According to transition-state theory on ωB97M-V//r2SCAN+rVV10, the reaction O-[C4H11Si]* + MoO2Cl2 → O-MoOCl2(O[C4H11Si])* at a full inhibitor layer of butylsilane (bound by SiH3(nBu) + H* → SiC4H11* + H2; 2.7 per nm²), less one molecule per cell, on amorphous Al2O3 with 7.2 OH per nm² (1.11 nm² cell, gas at 10 Pa) (remark: not checked against measurements; an unconfirmed saddle; one patch of a glass that a learned potential made; the slab has a lower form; the top may be a constrained point on the way into the layer; with estimated vibrations) has a log10 of the first-order rate constant for reaction of the adsorbed species, in s⁻¹, at 400 °C of 7.1.
According to r2SCAN+rVV10, Mo(CO)6 adsorbed on Si(100)-(2×1), with one NH2 and one H on each dimer, and every NH2 on the same side of the row (1.18 nm² cell) has a change in the cell's dipole moment on adsorption (positive if its positive end points outward) of 0.00 e Å, a ΔZPE for adsorption of 0.02 eV and an entropy of adsorption in the harmonic approximation at 250 °C and 1 bar of -173 J/(mol K).
At the r2SCAN+rVV10 level, the reaction CoCp(CO)2 → Co(CO)2* + C5H5* (CoCp(CO)2 = dicarbonyl(cyclopentadienyl)cobalt) on bare Cu(111) (0.88 nm² cell) (remark: not checked against measurements; the path was followed in a higher electronic state) shows a final-state energy with products adsorbed, relative to reactants at infinite separation of -1.17 eV.
At the transition-state theory on ωB97M-V//r2SCAN+rVV10 level, the reaction Hf(NMe2)4 → HfC8H24N4(H)* (in which the surface's O-H bond parts, with what it took from the surface in brackets; Hf(NMe2)4 = tetrakis(dimethylamido)hafnium) at a full inhibitor layer of octylphosphonic acid (bound by OctPO3H2 + OH* → PC8H17O3* + H* + H2O; 5.0 per nm²), less one molecule per cell, on a-HfO$_{2}$ slab with 6.7 surface OH per nm² (1.19 nm² supercell, gas pressure 10 Pa) (remark: not checked against measurements; from a constrained structure, not a true saddle; one patch of a glass that a learned potential made; the final products' energy is unknown; the reference layer relaxed to a lower form; with estimated vibrations) shows a base-10 logarithm of the per-site net rate in s⁻¹ at 150 °C, assuming no competing reactions of -37.2, a base-10 logarithm of the per-site net rate in s⁻¹ at 250 °C, assuming no competing reactions of -31.1 and a base-10 logarithm of the per-site net rate in s⁻¹ at 350 °C, assuming no competing reactions of -27.0.
At the r2SCAN+rVV10 level, the reaction MoCl5 → MoCl4* + Cl* at a full inhibitor layer of butylphosphonic acid (bound by BuPO3H2 → PC4H10O3* + ½ H2; 5.2 per nm²) on bare cubic TaN(100), distorted (1.54 nm² cell) (remark: not checked against measurements; a structure isn't fully relaxed; from a constrained structure, not a true saddle; its electronic state is in doubt; the adsorbed precursor is ionized, so this holds only at about one per cell; the ideal slab's distortion is peculiar to this cell) shows an energy barrier with respect to the adsorbed state of 5.35 eV.
According to rev-vdW-DF2//r2SCAN+rVV10, the reaction Co(CO)2* + H2 → CoH(CO)2* + H* (with that H on an atom that held the fragment) on methylated amorphous SiO2 (a model of SiOCH), with 2.8 Si-CH3 and 1.4 OH per nm², carrying the product of O-H* + CoCp(CO)2 → O-Co(CO)2* + CpH (cell footprint 1.45 nm²) (remark: not checked against measurements; a structure isn't fully relaxed; one patch of a glass that a learned potential made; the slab may have a lower form) has a saddle-point energy relative to the isolated reactants of 0.33 eV and a final-state energy with products adsorbed, relative to reactants at infinite separation of -0.18 eV.
At the rev-vdW-DF2//r2SCAN+rVV10 level, the reaction Mo(NtBu)2(NMe2)2 → C12H29MoN4* + H* (by C-H scission; Mo(NtBu)2(NMe2)2 = bis(tert-butylimido)bis(dimethylamido)molybdenum) on disordered RuO2 layer on Ru(0001), with 3.8 OH per nm² (a model of ruthenium's native oxide) (1.57 nm² cell) (remark: not checked against measurements; its electronic state is in doubt; one patch of a glass that a learned potential made) shows an energy change from isolated reactants to adsorbed products, surface annealed of -2.19 eV.
According to optB88-vdW//r2SCAN+rVV10, an inhibitor layer of aniline (bound by aniline → C6H6N* + H*, opening a bond of the surface) on Si0.5Ge0.5(100), with OH on each dimer's Si and H on its Ge, on alternate sides of the row (1.22 nm² cell) (remark: r2SCAN+rVV10 missed its lab check on layers' densities and losses; this layer may not form) has a saturated surface coverage, with filling stopped when sites run out or the energy gain per further molecule is more than 0.6 eV below that of the first of 3.3 molecules per nm².